compound & space group & functional & result \\
\hline
Na$_{2}$AcNpO$_{6}$ & P2$_{1}$/c & r2SCAN meta-GGA & Np 5f orbital occupancy per atom 3.5; barycentre of the filled part of the Np 5f band referenced to the valence band edge E$_{v}$ -1.88 eV; O 2p orbital occupancy per atom 4.6; barycentre of the filled part of the O 2p band referenced to the valence band edge E$_{v}$ -1.78 eV \\
Au$_{2}$SiTe$_{3}$ & Imm2 & r²SCAN+rVV10 & Au 5d orbital occupancy per atom 9.7; occupied Au 5d band center relative to the Fermi level -4.23 eV; Si 3p orbital occupancy per atom 2.5; Te 5s orbital occupancy per atom 1.8; occupied Te 5s band center relative to the Fermi level -12.04 eV; Te 5p orbital occupancy per atom 4.3 \\
anti-Ruddlesden-Popper Ba$_{4}$Bi$_{2}$O & - & r²SCAN+rVV10 & Ba 5p orbital occupancy per atom 5.9; barycentre of the filled part of the Ba 5p band referenced to the valence band edge E$_{v}$ -13.52 eV; Bi 6s orbital occupancy per atom 1.8; barycentre of the filled part of the Bi 6s band referenced to the valence band edge E$_{v}$ -9.49 eV; Bi 6p orbital occupancy per atom 4.8; barycentre of the filled part of the Bi 6p band referenced to the valence band edge E$_{v}$ -1.01 eV \\
Sc$_{2}$RhIrGa$_{4}$ & Amm2 & r2SCAN meta-GGA & Ga 4s orbital occupancy per atom 1.1; occupied Ga 4s band center relative to the Fermi level -6.98 eV; Ga 4p orbital occupancy per atom 2.3; occupied Ga 4p band center relative to the Fermi level -3.33 eV \\
V$_{4}$AuGaN$_{2}$ & P$\bar{6}$m2 & r2SCAN meta-GGA & V 3d orbital occupancy per atom 3.7; occupied V 3d band center relative to the Fermi level -2.60 eV; Au 5d orbital occupancy per atom 9.6; occupied Au 5d band center relative to the Fermi level -4.90 eV; Ga 4s orbital occupancy per atom 1.2; occupied Ga 4s band center relative to the Fermi level -6.72 eV \\
KGaZrBr$_{6}$ & P$\bar{3}$1c & r²SCAN+rVV10 & Br 4p orbital occupancy per atom 5.4; barycentre of the filled part of the Br 4p band referenced to the valence band edge E$_{v}$ -2.32 eV \\
LaAu4Al8Ge & I4/mmm & r2SCAN meta-GGA & Al 3p orbital occupancy per atom 2.2; occupied Al 3p band center relative to the Fermi level -3.92 eV; Ge 4s orbital occupancy per atom 1.3; occupied Ge 4s band center relative to the Fermi level -9.13 eV; Ge 4p orbital occupancy per atom 3.1; occupied Ge 4p band center relative to the Fermi level -3.36 eV \\
C$_{16}$H$_{18}$Cs$_{2}$N$_{4}$O$_{12}$V$_{2}$ & P$\bar{1}$ & r²SCAN+rVV10 & O 2p orbital occupancy per atom 4.8; barycentre of the filled part of the O 2p band referenced to the valence band edge E$_{v}$ -3.62 eV; N 2p orbital occupancy per atom 3.3; barycentre of the filled part of the N 2p band referenced to the valence band edge E$_{v}$ -4.65 eV; H 1s orbital occupancy per atom 0.6; barycentre of the filled part of the H 1s band referenced to the valence band edge E$_{v}$ -6.38 eV \\
YbNiAl2 & Cmcm & r2SCAN meta-GGA & Al 3p orbital occupancy per atom 2.2; occupied Al 3p band center relative to the Fermi level -2.90 eV \\
Hf$_{3}$Sn & I4/mmm & r2SCAN meta-GGA & Hf 5d orbital occupancy per atom 3.1; occupied Hf 5d band center relative to the Fermi level -1.88 eV; Sn 5s orbital occupancy per atom 1.2; occupied Sn 5s band center relative to the Fermi level -8.53 eV; Sn 5p orbital occupancy per atom 3.0; occupied Sn 5p band center relative to the Fermi level -3.43 eV \\
SrRhPdSnSb & P4/nmm & r2SCAN meta-GGA & Sn 5p orbital occupancy per atom 2.8; occupied Sn 5p band center relative to the Fermi level -2.95 eV; Sb 5s orbital occupancy per atom 1.6; occupied Sb 5s band center relative to the Fermi level -9.85 eV; Sb 5p orbital occupancy per atom 3.7; occupied Sb 5p band center relative to the Fermi level -3.24 eV \\
FrCuCm$_{2}$S$_{4}$ & Cmcm & r²SCAN+rVV10 & Cu 3d orbital occupancy per atom 9.7; barycentre of the filled part of the Cu 3d band referenced to the valence band edge E$_{v}$ -1.77 eV; occupation number n_6d per Cm atom 1.9; occupation number n_5f per Cm atom 7.1; mean energy of filled Cm 5f states referenced to the top of the valence band -2.98 eV; S 3p orbital occupancy per atom 4.8 \\
V5IrPt4 & P4/mmm & r2SCAN meta-GGA & V 3d orbital occupancy per atom 3.9; occupied V 3d band center relative to the Fermi level -1.90 eV; Ir 5d orbital occupancy per atom 7.9; occupied Ir 5d band center relative to the Fermi level -3.55 eV; Pt 5d orbital occupancy per atom 8.8; occupied Pt 5d band center relative to the Fermi level -4.32 eV \\
Ra$_{2}$MgRuO$_{6}$ & Fm$\bar{3}$m & r2SCAN meta-GGA & Ru 4d orbital occupancy per atom 5.5; occupied Ru 4d band center relative to the Fermi level -4.65 eV; O 2p orbital occupancy per atom 5.1; occupied O 2p band center relative to the Fermi level -2.61 eV \\
Rb3Cd2MnF9 & P-3m1 & r²SCAN+U & F 2p orbital occupancy per atom 5.8; barycentre of the filled part of the F 2p band referenced to the valence band edge E$_{v}$ -3.98 eV \\
Na2SnSiS4 & Pmn21 & r²SCAN+rVV10 & Sn 5s orbital occupancy per atom 1.8; barycentre of the filled part of the Sn 5s band referenced to the valence band edge E$_{v}$ -5.18 eV; Sn 5p orbital occupancy per atom 1.8; Si 3p orbital occupancy per atom 2.2; S 3p orbital occupancy per atom 4.8; barycentre of the filled part of the S 3p band referenced to the valence band edge E$_{v}$ -2.23 eV \\
La$_{3}$MgTi$_{4}$O$_{12}$ & P1 & r²SCAN+U & La 5d orbital occupancy per atom 1.2; barycentre of the filled part of the La 5d band referenced to the valence band edge E$_{v}$ -5.43 eV; La 4f orbital occupancy per atom 0.2; barycentre of the filled part of the La 4f band referenced to the valence band edge E$_{v}$ -4.34 eV; Ti 3d orbital occupancy per atom 2.1; barycentre of the filled part of the Ti 3d band referenced to the valence band edge E$_{v}$ -4.19 eV \\
LiPaTa$_{2}$O$_{8}$ & C2/m & r2SCAN meta-GGA & Pa 6d orbital occupancy per atom 1.6; barycentre of the filled part of the Pa 6d band referenced to the valence band edge E$_{v}$ -3.35 eV; Pa 5f orbital occupancy per atom 1.5; barycentre of the filled part of the Pa 5f band referenced to the valence band edge E$_{v}$ -1.84 eV; Ta 5d orbital occupancy per atom 2.3; barycentre of the filled part of the Ta 5d band referenced to the valence band edge E$_{v}$ -3.84 eV \\
C$_{14}$H$_{13}$N$_{5}$O$_{2}$S & P$\bar{1}$ & r²SCAN+rVV10 & N 2p orbital occupancy per atom 3.1; barycentre of the filled part of the N 2p band referenced to the valence band edge E$_{v}$ -5.03 eV; S 3p orbital occupancy per atom 3.9; barycentre of the filled part of the S 3p band referenced to the valence band edge E$_{v}$ -2.64 eV \\
C19H18O & C2 & r²SCAN+rVV10 & C 2p orbital occupancy per atom 2.9; barycentre of the filled part of the C 2p band referenced to the valence band edge E$_{v}$ -4.43 eV; H 1s orbital occupancy per atom 0.7; barycentre of the filled part of the H 1s band referenced to the valence band edge E$_{v}$ -5.13 eV; O 2p orbital occupancy per atom 4.6; barycentre of the filled part of the O 2p band referenced to the valence band edge E$_{v}$ -2.91 eV \\
CaAg$_{3}$Au & I4mm & r2SCAN meta-GGA & Ag 4d orbital occupancy per atom 9.9; occupied Ag 4d band center relative to the Fermi level -4.79 eV; Au 5d orbital occupancy per atom 9.8; occupied Au 5d band center relative to the Fermi level -4.72 eV \\
Mg$_{2}$Co$_{5}$SnB$_{2}$ & P4/mbm & r2SCAN meta-GGA & Co 3d orbital occupancy per atom 8.0; occupied Co 3d band center relative to the Fermi level -1.78 eV; Sn 5s orbital occupancy per atom 1.4; occupied Sn 5s band center relative to the Fermi level -8.59 eV; Sn 5p orbital occupancy per atom 3.2; occupied Sn 5p band center relative to the Fermi level -4.16 eV \\
C$_{10}$H$_{16}$BrCuN$_{4}$Se$_{2}$ & C2/c & r²SCAN+rVV10 & C 2p orbital occupancy per atom 2.8; barycentre of the filled part of the C 2p band referenced to the valence band edge E$_{v}$ -6.44 eV; Se 4p orbital occupancy per atom 4.4; barycentre of the filled part of the Se 4p band referenced to the valence band edge E$_{v}$ -2.39 eV; Br 4p orbital occupancy per atom 5.7; barycentre of the filled part of the Br 4p band referenced to the valence band edge E$_{v}$ -2.14 eV \\
CuAuSi & F$\bar{4}$3m & r2SCAN meta-GGA & Cu 3d orbital occupancy per atom 9.7; occupied Cu 3d band center relative to the Fermi level -3.32 eV; Au 5d orbital occupancy per atom 9.6; occupied Au 5d band center relative to the Fermi level -5.71 eV; Si 3p orbital occupancy per atom 3.3; occupied Si 3p band center relative to the Fermi level -4.26 eV \\